Computed values

## RuRh16Pt7 (space group Cm)
r2SCAN results
K0: 283 GPa

## Sr₂Ni₉Zn (space group Cmmm)
r2SCAN results
lowest antisite pair formation energy: -0.18 eV